Crystal & Space group & Theory & Electrons' distance to the next band at their edge [eV] & Holes' least distance to the next band, among the states near their edge [eV] & Hole mass in the lightest direction [mₑ] & Hole mass in the heaviest direction [mₑ] & Distance from the holes' edge to the other spin's [eV] & Holes' distance to the next band at their edge [eV] \\
\hline
AlY3O6 & No. 36 & r2SCAN+rVV10 & 0.42 & 0.15 & 0.76 & 12.18 & 0.00 & 0.21 \\
CdMg5O6 & No. 12 & r2SCAN & 3.66 & 0.39 & 0.69 & 6.21 & 0.00 & 0.63 \\